Simulation summary

1. LiAgFeTe2 (C2/m): DFT (PBEsol) (remark: not the ground state) average nearest-neighbor distance at the 6-coordinate Fe site 2.678 Å